crystal  symmetry  case  functional  remark  result
cubic GaAs  No. 216  bismuth on the arsenic sublattice at the As core of a vacancy-type Frank partial, b = 1/3⟨111⟩, line direction ⟨110⟩, stacking fault on (111), lowest-energy core structure found, one defect per 16.0 Å of dislocation line  r2SCAN  this method missed its lab check in Si; the clean core has a lower form, which was corrected for  dislocation binding energy of the defect with charge 0, positive if attractive 0.83 eV
formation of adsorbed acetylacetone (Hacac) from Mo(acac)* and H* on molybdenum (111), leaving Mo*  -  Hacac: acetylacetone (enol), acac: acetylacetonate  rev-vdW-DF2  this method puts whole depositions too far uphill  ΔE_rxn (species adsorbed separately) 1.01 eV
silicon (100) surface in the 2×1 reconstruction with one hydrogen atom bonded to each dimer atom  -  C atom (in C7H9Mn; bonded to 2 H and 2 C) of the adsorbed product of the step Si-H* + Mn(EtCp)2 → Si-Mn(EtCp)* + EtCpH, at a coverage of 0.85/nm²  r²SCAN on r²SCAN+rVV10 geometries  the product may have lower forms  C Bader charge (ground state) 0.07 e; final-state partial charge on C from Bader analysis, including the charge of the core hole -1.08 e; Bader electron gain ΔN of the adsorbate in response to core ionization (overestimates the transferred charge) 0.16
amorphous GeSe  -  one H2O molecule, at one cell's bottleneck, centred 1.98 Å from the nearest atom of the undisturbed glass, closest contact H to Se 2.06 Å  transition-state theory on r²SCAN+rVV10  not checked against measurements; a learned potential made the glass; may hold only below about 10^4 Pa; a lower path may be missing; uncertain by an order of magnitude or more; a real film may be far more permeable  log10 permeability coefficient (mol m⁻¹ s⁻¹ Pa⁻¹) for that cell at 25 °C, dilute gas -26.6
B4 ZnO  -  potassium substituting for zinc, defects of charge -1 at 1×10²⁰ cm⁻³, no scattering by free electrons or holes, mean over crystal directions  r²SCAN + T-matrix and Boltzmann transport  this method missed its lab check on dopants that give free carriers; the defect's scattering is probably a little low  suppression of the phonon thermal conductivity at room temperature 37 %; defect contribution to the thermal resistivity at room temperature 12 m K/kW
a-SiO2 with 4.1 surface OH sites per nm²  -  band of the bend of OH bonded to Si (the highest in wavenumber of 3 such; one mode per cell) at the reacting site before the step O-H* + SiMe2(NMe2)2 → O-SiMe(NMe2)2* + CH4, lateral cell size 1.5 nm²  r²SCAN+rVV10  not checked against measurements; one small patch, and a learned potential made the glass  absolute IR intensity A per cell (E-field perpendicular to the surface) 29 km/mol
In-Zn-O in the amorphous phase (In:Zn at. ratio 5:1)  -  O atom (bonded to 2 In and 1 Zn; to 3 In without the defect; 1.56 Å from the defect) at interstitial H (charge -1; as a hydroxyl; nearest metals In at 2.6 Å, In at 2.7 Å, In at 2.7 Å, In at 3.0 Å and In at 3.1 Å)  HSE06 on r²SCAN geometries  such values missed their lab check; a learned potential made the glass; it may ionize in a larger cell; metals trap two of the electrons, and in HSE06 such forms are almost never as stable as charge +1; includes a lasting rearrangement of the glass  ¹⁷O quadrupole coupling constant (C_Q) 1.91 MHz
aqueous-phase rupture of the Ti–N linkage in TiF3-NHTi(OH)3, a molecular model of surface-oxidised titanium nitride, by HF together with H3O⁺  -  pathway with the new ligand coordinating to the metal first, 3 additional explicit waters, preformed etchant complex at 1 mol/L  ωB97M-V/SMD//B3LYP-D4  this method missed its lab check; includes the metal's uptake of water; the metal may hold too few waters; forms with a further bridge, which can be much lower, were left out  electronic complexation energy (reactant complex minus separated reactants) -187.5 kJ/mol; electronic energy change from the separated reactants to the first transition state (forming the Ti-F bond) -163.2 kJ/mol; ΔEel(INT1, bond intact, new non-aqua ligand on the metal) vs. separated reactants -173.2 kJ/mol; ΔE_elec of the H-transfer transition state TS2 vs. separated reactants -176.1 kJ/mol; electronic energy of the second intermediate (bond intact, new non-water ligand on the metal) relative to separated reactants -235.4 kJ/mol; relative electronic energy of TS3 (Ti–N scission with H transfer, separated reactants = 0) -181.4 kJ/mol
In-Ga-O in the amorphous phase (In:Ga at. ratio 1:5)  -  Ga atom (bonded to 4 O; 3.40 Å from the defect) at an O vacancy with two H 3.9 and 4.1 Å away (charge 0; as two H on metals; the missing O was bonded to 3 Ga; the metals nearest to the vacant site are Ga at 2.1 Å, Ga at 2.1 Å, Ga at 2.8 Å, Ga at 2.9 Å and Ga at 2.9 Å)  HSE06 on r²SCAN geometries  such values missed their lab check; a learned potential made the glass; includes a lasting rearrangement of the glass  ⁷¹Ga C_Q -13.6 MHz
theta-Al2O3  C2/m  Hf on Al's site next to Si on Al's site, charge +1, spin 1/2, on the Al site with 4 O at a mean 1.77 Å and the Al site with 6 O at a mean 1.93 Å, about Cs symmetry, nucleus: Al with 4 O at 1.76 to 1.79 Å, 2.99 Å from the atom with the most spin, mean of 2 alike  HSE06  this charge is never the stable one; the isotropic part lacks core polarization  a_iso(²⁷Al) 11.7 MHz; ²⁷Al dipolar hyperfine coupling b (A∥ = a_iso + 2b) 5.54 MHz
an O vacancy near the interface of amorphous SiO2 on monolayer MoS2  -  3.2 Å into the amorphous SiO2 from interface 1, total charge +1, reaction: Si-H-Si → Si-Si + H on a nearby anion  r²SCAN+rVV10  one path at one site in one model; the products have a lower arrangement; only H's modes are counted; not checked against measurements  change in forward barrier height due to zero-point energy, for hydrogen -0.058 eV; zero-point energy of the transition state minus that of the reactant state, with deuterium -0.041 eV; ΔZPE‡_rev (H) -0.154 eV; zero-point energy correction to the reverse barrier for deuterium -0.109 eV; reaction ZPE change, products minus reactants, with ¹H 0.095 eV; ZPE correction to the reaction energy (D) 0.067 eV
wurtzite-type ZnO containing Ga at 4.17% of cation sites and charge-balancing cation vacancies at 2.08% of cation sites  -  zero stress, single Zn45Ga2O48 SQS, homogeneous polarization switching via the nonpolar h-BN-like phase  HSE06 on r²SCAN+rVV10 geometries  not checked against measurements  energy barrier to polarisation reversal, ΔEb 115.9 meV per formula unit
gaseous Cr(C9H14Si)2 (C9H14Si has SMILES C[Si](C)(C)c1ccccc1)  -  from the crystal with space group P212121, 4 formula units per primitive cell  rev-vdW-DF2  -  molecular dipole moment 0.01 D; mean bond length ⟨d(Cr–C)⟩ 2.139 Å
GeO2 with an amorphous structure  -  reaction Ge-O + CH3OH → Ge-OCH3 + H-O of one molecule with one Ge-O bond, product of attack on a representative 1.76 Å Ge–O bond, attacked Ge initially coordinated by 4 O, leaving O by 2 Ge at 116° to that bond  r²SCAN+rVV10  a learned potential made the glass  Ge···O separation of the attacked centre and the leaving atom 2.35 Å; Ge(attacked)–O(molecule) distance 1.79 Å; distance between the O of the molecule and the transferred H 2.60 Å; distance between the leaving O and the transferred H 0.97 Å
the aqueous conversion of [Cu(C2H2N3)(C2H3N3)(H2O)3]⁺ (square pyramidal, doublet, ligand bound by 2 ring N, protonated at ring N) to [Cu(C2H3N3)2(OH)(H2O)]⁺ (square planar, doublet, ligand bound by 2 ring N, protonated at ring N ×2)  -  balanced by liquid water; ligand, in any protonation state: 1,2,4-triazole  PBE0-D3(BJ)/SMD//B3LYP-D4 with no outer waters  not checked against measurements  ΔG°(25 °C) 21.6 kJ/mol
otherwise clean InN(10-10) surface  -  reaction H* + H* → H2(g) (recombinative desorption) at two top atoms that face each other across a trough (In-H and N-H), 1.61 nm² slab cell  HSE06-D3(BJ)//r²SCAN+rVV10  not checked against measurements  reaction energy to the separated products 1.73 eV; reaction energy, final state = products on the surface before desorption 1.56 eV; desorption energy of the gas-phase product 0.17 eV
bare InP(111)A-(2×2)  -  reaction GaCl3(g) → GaCl2* + Cl* (dissociative adsorption; GaCl2 goes to the P atom and Cl to the In atom) at two bonded surface atoms (bare In and bare P), 1.80 nm² slab cell  HSE06-D3(BJ)//r²SCAN+rVV10  not checked against measurements; other bonds change too  energy of reaction, from isolated reactants to product -3.17 eV
anatase TiO2  I41/amd  Cr on Ti's site, charge +2, spin 1, about Cs symmetry  HSE06  a lower, rearranged state exists; the ground state is unsure  combined contribution of all chromium atoms to the net spin magnetisation 1.09 electrons; combined contribution of all oxygen atoms to the net spin magnetisation 0.92 electrons; combined contribution of all titanium atoms to the net spin magnetisation -0.01 electrons
hexagonal TaN  No. 187  Li in solid solution, chemical-potential range limited by precipitation of the pure elements or by vacancies forming spontaneously, without other compounds as competing phases  optB86b-vdW on r²SCAN geometries  not checked against measurements; a structure wasn't relaxed in its final electronic state  Q_int (equilibrium, Ta-rich, from the most stable site) 6.29 eV; Q_int (equilibrium, N-rich, from the most stable site) 8.96 eV
O_i near the a-SiO2/a-InGaZnO4 interface  -  on the a-InGaZnO4 side, 3.7 Å from interface 1, bonds: 1 O at charge +2, 2 Ga and 1 In at charge -2  HSE06  one site in one model; a metastable level; includes a wider rearrangement of the stack; the defect moves or rebonds away from this site; its depth differs with its charge; this method missed its lab check  (+1/0) charge transition level above the VBM of amorphous InGaZnO4 1.19 eV; EC − Et (+1/0, a-InGaZnO4) 1.44 eV; (+1/0) charge transition level above the VBM of amorphous SiO2 1.56 eV; EC − Et (+1/0, a-SiO2) 5.91 eV
β-Si3N4(0001) with F and NH coverages of 6.0 and 6.0 nm⁻²  -  etch step (*N)SiF3 + HF(g) + HF(g) → *NH + HF(g) + SiF4(g) (HF breaking the last Si-N back bond, with a second HF as the proton's relay; once the site has reacted with 2 HF), periodic slab with a lateral area of 1.50 nm²  r²SCAN+rVV10  this method missed its lab check on barriers  activation barrier relative to the adsorbed reactants 1.20 eV; barrier height relative to the separated reactants 0.27 eV; reverse activation energy relative to the adsorbed products 1.73 eV
Ta2N  P-3m1  free-standing 0.47 nm diameter [2-1-10] nanowire, 4 atoms per repeat, as Ta2N2, 300 K, current along the wire  RPBE on rescaled r²SCAN geometries  not checked against measurements  ballistic conductance G with a rigid -0.2 eV shift of the Fermi level 2.01 G₀; ballistic conductance G with a rigid -0.1 eV shift of the Fermi level 1.87 G₀; ballistic conductance G with a rigid +0.1 eV shift of the Fermi level 0.945 G₀; ballistic conductance G with a rigid +0.2 eV shift of the Fermi level 1.20 G₀
amorphous In-Zn oxide (In:Zn = 1:5)  -  O atom (bonded to 2 In and 2 Zn; 3.18 Å from the defect) at an O vacancy (charge +2; the missing O was bonded to 1 In and 3 Zn; nearest metals Zn at 2.4 Å, Zn at 2.5 Å, Zn at 2.7 Å, Zn at 3.1 Å and In at 3.1 Å)  HSE06 on r²SCAN geometries  such values missed their lab check; a learned potential made the glass; includes a lasting rearrangement of the glass  ¹⁷O quadrupole coupling constant (C_Q) 2.27 MHz
gaseous Si(OMe)3(OAc)  -  name: (acetato)trimethoxysilane  binary-encounter-Bethe (BEB) theory on Hartree-Fock orbitals with an ωB97M-V threshold  not checked against measurements  Maxwellian electron-impact ionization rate coefficient at Te = 2 eV 2.3e-16 m³/s; Maxwellian electron-impact ionization rate coefficient at Te = 3 eV 2.3e-15 m³/s; Maxwellian electron-impact ionization rate coefficient at Te = 5 eV 1.9e-14 m³/s
gaseous Co(tBu-dad)2  -  name: bis(1,4-di-tert-butyl-1,4-diazabutadiene)cobalt  ωB97X-D3(BJ)  -  cobalt–nitrogen distance (centre to ligand) 1.986 Å; narrowest N–Co–N angle 84 °; maximum N–Co–N valence angle 124 °
Mo on Al's site near the interface of amorphous Al2O3 on amorphous InGa3Zn2O8  -  0.0 Å into the amorphous InGa3Zn2O8 from interface 1, at a site bonded to 5 O, Fermi level at the VBM of amorphous InGa3Zn2O8, against bcc Mo and fcc Al  HSE06  one site in one model; a hybrid's energy for a metal is a doubtful reference; not checked against measurements  defect formation energy in charge state +3 -2.26 eV; defect formation energy in charge state +2 -0.98 eV; defect formation energy in charge state +1 1.48 eV
m-HfO2  -  sulfur substituting for oxygen paired with tungsten substituting for hafnium, charge +1, spin 1/2, on the O site with 4 Hf at a mean 2.20 Å, about C1 symmetry, nucleus: O with 1 W at 1.86 Å and 2 Hf at 2.12 to 2.21 Å, 1.86 Å from the atom with the most spin  DD-PBE0 on HSE06 geometries  -  isotropic ¹⁷O HFCC 2.44 MHz; ¹⁷O dipolar hyperfine coupling T (A∥ = a_iso + 2T) -7.32 MHz; e²qQ/h for ¹⁷O 2.46 MHz; site spin magnetisation (Voronoi-cell integration) 0.041 electrons
tetragonal IrO2  No. 136  migration of the vanadium interstitial  r2SCAN  -  vanadium Bader net charge in the minimum-energy state 1.75 e; magnetic moment of the vanadium atom in the minimum-energy configuration 1.05 μB; defect-induced volume change upon relaxation, lowest-energy state 12.3 Å^3; closest V-O contact in the lowest-energy structure 1.89 Å; closest V-Ir contact in the lowest-energy structure 2.45 Å
the Σ19 (331)[1-10] symmetric tilt grain boundary in fcc Ir  -  pulled along its normal at 0 K with the lateral lattice held, 28-site bicrystal 2.7 Å across at its narrowest with boundaries 13 Å apart  PBEsol  not checked against measurements  change in ideal tensile strength relative to the perfect crystal pulled the same way in its primitive cell -21.8 %
In-Zn-O in the amorphous phase (In:Zn at. ratio 1:2)  -  O atom (bonded to 1 In and 3 Zn; 2.51 Å from the defect) at an O vacancy holding two H (charge +2; as one H on metal and a hydroxyl; the missing O was bonded to 1 In and 3 Zn; nearest metals Zn at 1.7 Å, In at 1.9 Å, Zn at 2.2 Å, Zn at 2.7 Å and In at 3.3 Å)  HSE06 on r²SCAN geometries  such values missed their lab check; a learned potential made the glass  ¹⁷O quadrupole coupling constant (C_Q) -2.04 MHz
CHCHCH adsorbed on the Al-terminated Ni2Al3(10-11) surface  -  -  rev-vdW-DF2  this method missed its lab check  E_f (vs. CH4(g), H2(g)) 2.36 eV
reaction Co(tmeda)Cl2* → Co(tmeda)Cl* + Cl* on Co/Si-terminated CoSi(100) precovered with 2.6 N(CH3)2 per nm²  -  1.56 nm² cell, tmeda: tetramethylethylenediamine  harmonic transition-state theory on RPBE//rev-vdW-DF2  an adsorbed state may be short-lived; no saddle was found on the path; may be too fast, as any rise to the separated fragments isn't counted; the reactant is unbound in this method, so this means little  log10 of the forward rate constant in s⁻¹ at 200 °C 13.0; log10 of the forward rate constant in s⁻¹ at 300 °C 13.1; log10 of the forward rate constant in s⁻¹ at 400 °C 13.1